Pd$_{2}$InSe$_{3}$ (palladium indium selenide) [P$\bar{3}$m1, no. 164], (0001)-oriented surface / RPBE (remark: relaxed again to a volume 9% larger than its try's) / CO adsorption energy using the revised PBE functional of Hammer, Hansen and Nørskov -0.02 eV
intermetallic TiTaCu(001) slab [P4/nmm, no. 129] / RPBE / CO adsorption energy using the revised PBE functional of Hammer, Hansen and Nørskov -1.042 eV
YB2C2 [P4/mbm], (001) surface / RPBE / CO adsorption energy using the revised PBE functional of Hammer, Hansen and Nørskov -2.00 eV
TaSi (tantalum silicide) [Pnma, no. 62], (210)-oriented surface / RPBE / CO adsorption energy using the revised PBE functional of Hammer, Hansen and Nørskov -1.258 eV
BaRh2Ge2 [I4/mmm], (001) surface / RPBE / CO adsorption energy using the revised PBE functional of Hammer, Hansen and Nørskov -0.445 eV
Zr$_{3}$Nb$_{2}$Ge$_{3}$ (zirconium niobium germanide) [P6$_{3}$/mcm, no. 193] / RPBE (remark: −1.99 eV on another face) / CO adsorption energy using the revised PBE functional of Hammer, Hansen and Nørskov -2.323 eV
CsCl-type AlPd(110) slab, slab: large / RPBE / CO adsorption energy using the revised PBE functional of Hammer, Hansen and Nørskov -0.32 eV
CaIrB (calcium iridium boride) [C2/m, no. 12], (001)-oriented surface, slab: large / RPBE / CO adsorption energy using the revised PBE functional of Hammer, Hansen and Nørskov -2.082 eV
WGe$_{2}$ (tungsten germanide) [Pnma, no. 62], (102)-oriented surface / RPBE / CO adsorption energy using the revised PBE functional of Hammer, Hansen and Nørskov -1.21 eV
Ni$_{6}$SnSi (nickel tin silicide) [P4/mmm, no. 123], (112)-oriented surface / RPBE / CO adsorption energy using the revised PBE functional of Hammer, Hansen and Nørskov -1.74 eV
Pd$_{5}$Cu$_{2}$Sb (palladium copper antimonide) [I4/mmm, no. 139], (114)-oriented surface / RPBE / CO adsorption energy using the revised PBE functional of Hammer, Hansen and Nørskov -1.26 eV
SrPt$_{5}$Si$_{2}$ (strontium platinum silicide) [Immm, no. 71], (100)-oriented surface, slab: large / RPBE / CO adsorption energy using the revised PBE functional of Hammer, Hansen and Nørskov -1.68 eV